ScGe2SbTe6 (R3), temperature: 600, bands: hse06, carriers: electrons, doping: 19 | strained cells' levels (r²SCAN, without spin-orbit coupling) | CBM deformation potential E_def 0.5 eV
Be2Sn2As3P (C2) | strained cells' levels (r²SCAN, without spin-orbit coupling) | CBM deformation potential E_def 1.3 eV
ZnPdO2 (P42/mmc), temperature: 900, bands: hse06, carriers: electrons, doping: 19 | strained cells' levels (r²SCAN, without spin-orbit coupling) | CBM deformation potential E_def 4.3 eV
Cu3Hg2Ga3Si4Te16 (P-4), temperature: 600, bands: hse06, carriers: electrons, doping: 19 | strained cells' levels (r²SCAN, without spin-orbit coupling) | CBM deformation potential E_def 3.6 eV
NaLi2BaYCd2Sb4 (P21/m), temperature: 600, bands: hse06, carriers: electrons, doping: 19 | strained cells' levels (r²SCAN, without spin-orbit coupling) | CBM deformation potential E_def 1.1 eV
Mg3ZnO4 (Pm-3m) | strained cells' levels (r²SCAN, without spin-orbit coupling) | CBM deformation potential E_def 7.2 eV
NbSeBr3 (P2/c) | strained cells' levels (r²SCAN, without spin-orbit coupling) | CBM deformation potential E_def 0.9 eV
Li6BaBi2Te (R3m), temperature: 600, bands: hse06, carriers: electrons, doping: 19 | strained cells' levels (r²SCAN, without spin-orbit coupling) | CBM deformation potential E_def 1.9 eV